MnCo2Ga3 in P4/mmm, (110) surface, 5.9 Å film | hybrid DFT (HSE06) (remark: doubtful: it includes the strain energy of another functional's geometry) | γ_surf: 0.82 J/m^2
Zr2PtNi2 in P4/mbm, (100) surface plane, 10.3-Å-thick slab | vdW-DF3-opt1 (remark: doubtful: it includes the strain energy of another functional's geometry) | γ_surf: 2.37 J/m^2